Simulation summary

Crystal; Method; Energy change on moving from the terrace to the foot of the step [eV]
single Ti atom adsorbed at a close-packed step of Cu(100); RPBE; -0.589